Formula	Space group	System	Method	Remark	Result
Ta3HfO8	Pmmm	-	GGA-PBEsol	doubtful: the cell isn't fully relaxed	density of states within about 0.4 eV of the Fermi energy 0.883 states/eV per atom; relative energy E$_{rel}$ (reference: I4/mmm ordering) 0.671 meV per atom
monoclinic NiFeSe$_{4}$	P2$_{1}$/c, monoclinic	-	TASK	-	density of states within about 0.4 eV of the Fermi energy 0.585 states/eV per atom; spin polarization around the Fermi energy -2.49 %; largest on-site spin moment 2.032 μB
orthorhombic Ni$_{6}$TiHf$_{4}$Mg	Imm2, orthorhombic	(001) in-plane biaxial strain of -1%	vdW-DF2	-	density of states within about 0.4 eV of the Fermi energy 0.817 states/eV per atom
monoclinic Ga$_{3}$Al$_{5}$Co$_{6}$	Pm, monoclinic	Pm site ordering, fraction of unlike pairs = 42%	r2SCAN+rVV10	-	density of states within about 0.4 eV of the Fermi energy 0.662 states/eV per atom
tetragonal Ga$_{2}$Pd$_{2}$U	I4/mmm, tetragonal	-	HSE	-	density of states within about 0.4 eV of the Fermi energy 0.412 states/eV per atom; largest on-site spin moment 2.829 μB
tetragonal Al$_{2}$Pt$_{4}$MnV	P4mm, tetragonal	-	r²SCAN	-	density of states within about 0.4 eV of the Fermi energy 0.386 states/eV per atom; largest on-site spin moment 3.913 μB
orthorhombic Al$_{4}$Pt$_{9}$Pd$_{3}$	Amm2, orthorhombic	-	rSCAN	-	density of states within about 0.4 eV of the Fermi energy 0.548 states/eV per atom
trigonal Pt$_{2}$Sn$_{3}$Se$_{10}$	P-3m1, trigonal	-	LDA	-	density of states within about 0.4 eV of the Fermi energy 0.136 states/eV per atom